Computed values

Within r2SCAN, MgAuCl3 (Pnma) is found to have a magnetic moment of 0.00 μB/atom. Within r2SCAN, Na₂Cu₂ZrS₄ (No. 12) is found to have a magnetic moment of 0.00 μB/atom. KBa₂Hf₂SbO₉ (No. 164) was studied in r2SCAN, where its magnetic moment equals 0.00 μB/atom. Within HSEsol, Li₄BaMgTe₄ (No. 10) is found to have a magnetic moment of 0.00 μB/atom. Within r2SCAN+D4, LiRh₂Bi₆ (No. 148) is found to have a magnetic moment of 0.00 μB/atom. CrVF₆ (No. 148) was studied in r2SCAN+U, where its magnetic moment equals 0.62 μB/atom. UZr₂O₆ (No. 137) was studied in r2SCAN (remark: the magnetic order is undecided), where its magnetic moment equals 0.00 μB/atom. Li₄Eu₃Sb₄ (No. 71) was studied in r2SCAN, where its magnetic moment equals 1.88 μB/atom. Within r2SCAN, Ba₂Cu(PO₄)₂ (No. 12) is found to have a magnetic moment of 0.00 μB/atom. Li₄AgF₅ (No. 166) was studied in r2SCAN+rVV10, where its magnetic moment equals 0.00 μB/atom. Within r2SCAN+rVV10, CaBi₂Cl₂ (No. 164) is found to have a magnetic moment of 0.00 μB/atom. Zr₅As₂Te₄ (No. 166) was studied in r2SCAN+rVV10, where its magnetic moment equals 0.00 μB/atom.